{"compound": "SrAu2GeS2Se2", "space_group": "P2_12_12, #18", "system": "P21212 ordered phase, 54% dissimilar pairs", "method": "MS2", "remark": "doubtful: it includes the strain energy of another functional's geometry", "energy difference ΔE with respect to the C2 ordered configuration [meV atom⁻¹]": -4.959}
{"compound": "SrMoWS6", "space_group": "C2/m, #12", "method": "HSE06", "energy difference ΔE with respect to the C2 ordered configuration [meV atom⁻¹]": 2.322}
{"compound": "Zn2Cd2S2SeTe", "space_group": "Aem2", "method": "LAK", "remark": "doubtful: it includes the strain energy of another functional's geometry", "energy difference ΔE with respect to the C2 ordered configuration [meV atom⁻¹]": 8.141}
{"compound": "B5P2AsSb2", "space_group": "P1, #1", "system": "P1 ordered phase, 67% dissimilar pairs", "method": "PBEsol", "energy difference ΔE with respect to the C2 ordered configuration [meV atom⁻¹]": 0.757}
{"compound": "GaAlBAs2P", "space_group": "P2_1, #4", "method": "PET-OMat-S+D3(BJ) (machine-learned potential)", "energy difference ΔE with respect to the C2 ordered configuration [meV atom⁻¹]": -0.887}
{"compound": "HfTi2Si3", "space_group": "P-1, #2", "method": "HSE12s+SOC", "remark": "doubtful: it includes the strain energy of another functional's geometry", "energy difference ΔE with respect to the C2 ordered configuration [meV atom⁻¹]": -1.806}
{"compound": "MgCdZnSe2S", "space_group": "P1, #1", "system": "P1 ordered phase, 50% dissimilar pairs", "method": "SevenNet-l3i5 (machine-learned potential)", "energy difference ΔE with respect to the C2 ordered configuration [meV atom⁻¹]": -0.847}